Simulation summary

1. VScKCl6 (space group No. 163): r2SCAN+U+rVV10 in-plane (ab) hole effective mass 41 m_e
2. CeAsO4Br (space group No. 12): r²SCAN effective mass of holes in the c direction 0.44 m_e
3. ZnSr2O2BrCl (space group No. 107): r²SCAN in-plane (ab) hole effective mass 0.49 m_e
4. OsCs4O6 (space group No. 167): r²SCAN in-plane (ab) hole effective mass 14 m_e, effective mass of holes in the c direction 6.2 m_e
5. WNaKS4 (space group No. 11): r2SCAN+rVV10 m_h* along b 0.61 m_e, hole effective mass at 16° from the normal to the bc plane 4.6 m_e, effective hole mass along a direction tilted 16° from the c axis 11 m_e
6. Cu3Ag5HP4O16 (space group No. 15): r²SCAN m_h* along b 1.2 m_e, a-axis hole effective mass 49 m_e
7. Pb2NaIO6 (space group No. 14): r²SCAN m_h* along b 1.2 m_e, hole effective mass at 2° from the normal to the ab plane 2.6 m_e, valence-band hole effective mass at an angle of 2° to a 6.3 m_e
8. LaBaON (space group No. 160): r²SCAN in-plane (ab) hole effective mass 1.1 m_e, effective mass of holes in the c direction 1.6 m_e